Calculated properties

| formula | space group | system | functional | remark | result |
|---|---|---|---|---|---|
| MnY2S4 | Cmc21 | neutral V_S (site 3 of 4), 28-atom host supercell | r2SCAN | not the ground state | net spin moment of the cell 18.1 μB; largest spin moment on one atom 4.451 μB |
| Au2Sc3Mg | P4/mmm | (110) face, thickness t = 9.7 Å | MS-B86bl | - | density of states within about 0.2 eV of the Fermi level 0.920 states/eV per atom |
| GaNiZr4 | I422 | neutral Ga_Ni, 24-atom host supercell | HSE06 | - | density of states within about 0.4 eV of the Fermi level 0.842 states/eV per atom |
| RuCuZn2 | P4/mmm | - | PBEsol | - | density of states within about 0.4 eV of the Fermi level 0.409 states/eV per atom |
| MgCd2S2Se | Imm2 | (100) surface, 4.1 Å film | LDA | - | electron affinity 4.0 eV |
| ZnRh2Ge | Fm-3m | (110) face, thickness t = 4.2 Å | r2SCAN | - | density of states within about 0.2 eV of the Fermi level 0.516 states/eV per atom |
| Al2CaSiO6 | Cc | Sn_Al (6-fold site), 1/8 substitution | r2SCAN | - | net spin moment of the cell 1 μB; largest spin moment on one atom 0.222 μB |
| WTa5 | Cmmm | (010) face, thickness t = 20.8 Å | PET-OMAD-S (machine-learned potential) | - | surface energy 2.5 J/m2 |